crystal, space group, functional, result
KNiP, "P6_3/mmc, No. 194", r2SCAN+rVV10, net magnetization 0.00 μB/atom
GeMgNiRu, "F-43m, No. 216", DFT (r2SCAN), formation energy -0.21 eV/atom
BClO3Si, "R3, No. 146", optB86b-vdW, computed lowest direct bandgap 6.01 eV
EuPtSb, "Pnma, No. 62", DFT (r2SCAN), incompressibility 91 GPa